| Crystal | Symmetry | Case | Method | Remark | Isotropic ¹⁷O hyperfine coupling a [MHz] | Axial ¹⁷O hyperfine coupling b (A∥ = a + 2b) [MHz] | Quadrupole coupling eQVzz/h of ¹⁷O [MHz] | Field-gradient asymmetry η | Net spin on the atom (in its Voronoi cell) [electrons] | Net s spin on the atom (in its PAW sphere) [electrons] |
|---|---|---|---|---|---|---|---|---|---|---|
| monoclinic ZrO2 | P21/c | Ni on Zr's site, charge +1, spin 1/2, about C1 symmetry, nucleus: O with 1 Ni at 1.93 Å and 2 Zr at 2.42 to 2.47 Å, with the most spin | HSE06 hybrid DFT | a lower, rearranged state exists | -57.0 | -132 | -13.3 | 0.83 | 0.934 | 0.014 |